First-principles data

We ran DD-r2SCAN on a pair made of an O-site vacancy and C substituting for Si in alpha-quartz silicon dioxide in P3221, trigonal (net spin 0 μB at charge 0 and 1 μB at charge -1, in a metastable form at charge -1) (remark: from an extrapolated curve; such barriers missed their lab check, and real ones can be far lower) and found that its classical electron trapping barrier from configuration-coordinate potential energy curves, defect charge 0 before capture is 0.07 eV and its ΔEb for e⁻ capture (Marcus), initial charge state 0 is 0.05 eV.

When HfO2 in the tetragonal P42/nmc structure with Tb replacing 18.8% of the cations, charge-balanced by vacancies on 4.69% of the O sites (stress-free, one quasi-random Hf26Tb6O61 cell) is calculated with r2SCAN+rVV10 (remark: not checked against measurements; the tetragonal cell is distorted, and is tetragonal only on average; nearer to cubic than to tetragonal), the shortest pseudocubic lattice parameter is 5.127 angstrom, the intermediate axis length of the pseudocubic unit cell is 5.127 angstrom and the maximum pseudocubic lattice parameter is 5.130 angstrom.